Within the study of a defect (r²SCAN+rVV10, against HSE06's band edges), the point defect Be_Al in Al6ZnAs4Se4 in F-43m, cubic is found to have a ΔE_f of the defect at midgap under optimal growth conditions for its formation of 0.37 eV.

Within r²SCAN, Ag2PbO2 in C2/c is found to have a magnetization M of 0.00 μ_B/atom.

Within r²SCAN, the (0001) surface of La2O3 in R-3c is found to have a surface formation energy of 1.04 J m⁻².

Al3Zr12Mg in P-6m2, hexagonal was studied in r²SCAN, where its bulk modulus B equals 96 GPa.